First-principles data

We ran optB88-vdW//r2SCAN+rVV10 on the reaction RuCpEt(CO)2 → Ru(C5H5)Et(CO)* + CO* (RuCpEt(CO)2 = dicarbonyl(cyclopentadienyl)(ethyl)ruthenium) at a full inhibitor layer of bis(dimethylamino)dimethylsilane (bound by SiMe2(NMe2)2 → SiC4H12N* + C2H6N*; 1.1 per nm²) on pristine (100) surface of TiN (1.78 nm² cell) (remark: not checked against measurements; its electronic state is in doubt) and found that its reaction energy (from the separated reactants to the adsorbed products) is 0.18 eV.